Simulation summary

When rhombohedral In6ReO12 (#148) is calculated with r2SCAN, the electron mass (in the ab plane) is 3.6 m_e and the electron mass (along c) is 4.8 m_e.
We ran r2SCAN+rVV10 on monoclinic C16H17NO (#7) and found that its electrons per atom (filled shells, N 2p) is 3.7 and its band centre from the valence band top (filled shells, N 2p) is -5.62 eV.
When vacancy-ordered double perovskite Cs2WCl6 is calculated with r2SCAN+U+rVV10, the shear modulus is 6.8 GPa, the Young's modulus is 17.9 GPa, the Poisson ratio is 0.31, the density is 4.14 g/cm³, the hydrostatic bulk modulus is 15.9 GPa and the universal anisotropy index is 2.0.
When orthorhombic LaPdGa4 (#63) is calculated with r2SCAN, the electrons per atom (filled shells, La 5d) is 2.3, the band centre from the Fermi level (filled shells, La 5d) is -2.75 eV, the electrons per atom (filled shells, La 4f) is 0.2, the band centre from the Fermi level (filled shells, La 4f) is -1.54 eV, the electrons per atom (filled shells, Pd 4d) is 9.2 and the band centre from the Fermi level (filled shells, Pd 4d) is -3.97 eV.
We ran r2SCAN on Mg2IrGe2 (C2/m) and found that its interband ε2 (3 eV) is 13 and its interband ε2 (5 eV) is 7.5.
We ran r2SCAN on trigonal SmGdO2S (#156) and found that its energy of formation is -3.4 eV/atom.
We ran r2SCAN on orthorhombic HfFeGe (#62) and found that its net moment is 0.7 μB/atom.
We ran r2SCAN+rVV10 on WMo2Te4Se2 (P3m1) and found that its field gradient Vzz (W) is -20.8 ×10²¹ V/m² and its field gradient's asymmetry (W) is 0.00.
We ran HSE06 on rhombohedral Cr2Te2Se (#166) and found that its theoretical least direct gap is 1.54 eV and its theoretical band gap with spin-orbit coupling is 0.50 eV.
When monoclinic Na3Bi2ScS6 (#12) is calculated with r2SCAN, the volume is 23 Å³/atom.
When rhombohedral Sr2ScNi9 (#166) is calculated with r2SCAN, the quadrupole coupling size (Sc) is 20.0 MHz and the highest NQR line (Sc) is 4.29 MHz.
When Rb2Sb2OF10 (P21/c) is calculated with r2SCAN, the gap slope with pressure is 32.2 meV/GPa, the theoretical gap slope with log volume is -0.48 eV, the theoretical least direct gap slope with log volume is -0.48 eV and the hydrostatic bulk modulus is 15.0 GPa.